{"compound": "organosilicate glass (SiCOH) with one methyl group to each Si (modelled as Si22C22O33H66)", "system": "one Kr atom, at one cell's bottleneck, centred 1.63 Å from the nearest atom of the undisturbed glass, closest contact Kr to H 2.71 Å", "method": "r²SCAN on r²SCAN+rVV10 geometries", "remark": "not checked against measurements; the glass is a bond-switching model", "Ea for permeation (highest transition state on the easiest route through the glass vs. the free gas) [eV]": 0.40, "migration barrier from the lowest-energy site to the highest saddle point on the most favorable path through the glass [eV]": 0.40}
{"compound": "diamond cubic silicon", "space_group": "Fd-3m, cubic", "system": "C_i-Pt_Si complex, net spin 1 μB at charge +1 and 0 μB at charge 0, in a metastable form at charge +1", "method": "HISS", "remark": "the same atoms are lower as another defect; the spin is unsure; from an extrapolated curve; such barriers missed their lab check, and real ones can be far lower", "classical hole capture barrier at charge 0 from the configuration coordinate diagram [eV]": 0.02}
{"compound": "amorphous indium zinc oxide with an atomic In:Zn ratio of 1:3", "system": "11 non-hydroxyl O atoms (those within 4 Å of the defect) at interstitial H (charge -1; as a hydroxyl; nearest metals Zn at 2.4 Å, Zn at 2.9 Å, In at 2.9 Å, Zn at 2.9 Å and In at 3.0 Å)", "method": "r2SCAN", "remark": "not checked against measurements; a learned potential made the glass; it may ionize in a larger cell; metals trap two of the electrons, and in HSE06 such forms are almost never as stable as charge +1; includes a lasting rearrangement of the glass; without the cell's charged background, about 0.2 eV higher per unit of positive charge", "mean initial-state chemical shift in O 1s binding energy with respect to the same sites in the defect-free host [eV]": -0.02}
{"compound": "Ru(0001) surface with a (2×2) overlayer of O in hcp hollows at 0.25 ML coverage", "system": "band of the C-C stretch of CH3 bonded to C (mixed with the skeletal bend at C bonded to three C and Pt; skeletal bend at Pt bonded to seven C and two Ru; one mode per cell) at the reacting site after the step Pt(MeCp)Me3 → Pt(MeCp)Me2* + Me*, 1.0 nm² cell", "method": "PBEsol", "remark": "the product may have lower forms", "mean bond length ⟨r⟩ of the stretching bonds [Å]": 1.485}
{"compound": "reaction Al(C2H5)2(acac)* → Al(C2H5)2* + acac* on Al/Cu-terminated η2-CuAl(001) (axes b < c < a)", "system": "acac: acetylacetonate", "method": "harmonic transition-state theory on rev-vdW-DF2", "remark": "this method missed its lab check on barriers; no saddle, and the path may rise further", "lg(k_fwd/s⁻¹) at 200 °C": -0.4, "lg(k_fwd/s⁻¹) at 300 °C": 2.2, "lg(k_fwd/s⁻¹) at 400 °C": 4.0, "lg(k_rev/s⁻¹) at 300 °C, site-normalised, unit coverages": 7.1, "log10 of the reactive sticking coefficient at 300 °C": 0.0}
{"compound": "Ru(EtCp)2 adsorbed on amorphous HfO2 with 6.7 F per nm²", "system": "coverage 0.84 per nm², intact", "method": "HSE06-D3//r²SCAN+rVV10", "remark": "not checked against measurements; one small patch, and a learned potential made the glass; the surface is metastable, as it has a lower form", "adsorption energy (negative if bound) [eV]": -1.60}
{"compound": "pre-reaction complex of the gas-phase silylation MoI4 + SiHCl3 → Mo(SiCl3)I3 + HI", "system": "triplet", "method": "ωB97X-D3(BJ)", "entropy change from the isolated reactants at 298 K and 1 bar [J/(mol K)]": -136.7, "Hirshfeld group charge Q of the atoms originating from the first reactant [e]": 0.05, "Nα − Nβ on the first reactant fragment": 1.99}
{"compound": "gaseous SnCl3(SMe)", "system": "name: trichloro(methanethiolato)tin", "method": "binary-encounter-Bethe (BEB) theory on Hartree-Fock orbitals with an ωB97M-V threshold", "remark": "this method missed its lab check", "maximum total electron-impact ionization cross section [Å²]": 18.2}
{"compound": "clean InAs(110) surface", "system": "etch step CH2F2(g) → CH2F (on 1 As) + F (on 1 In) (CH2F2 breaking its C-F bond), 1.57 nm² cell", "method": "HSE06-D3(BJ)//r²SCAN+rVV10", "remark": "not checked against measurements", "adsorption energy ΔE_ads of the unreacted species (more negative = more strongly bound) [eV]": -0.33, "reaction energy from separated reactants to product [eV]": -0.65}
{"compound": "cubic diamond (carbon)", "system": "point defect Pd_C, charge 0, spin 1, about C3v symmetry", "method": "PBEsol on HSE06 geometries", "total net spin on carbon atoms [electrons]": 1.51, "total net spin on palladium atoms [electrons]": 0.49}
{"compound": "diffusion of the pair of substitutional Co and a vacancy on Si sites along the (114)[1-10] symmetric tilt grain boundary in C11b MoSi2", "method": "r2SCAN", "remark": "not checked against measurements", "ΔEm ([1-10]) [eV]": 1.96, "lowest-direction migration energy relative to bulk [eV]": 1.28}
{"compound": "pristine palladium (111) substrate", "system": "O atom (bonded to 3 Pd of the surface) of adsorbed atomic O, coverage 0.95 per nm²", "method": "RPBE ΔSCF on r²SCAN+rVV10 geometries", "remark": "not checked against measurements", "O 1s BE shift from O with 2 bonded H neighbors in H2O vapor (WF of the adsorbate-free surface added) [eV]": -5.23}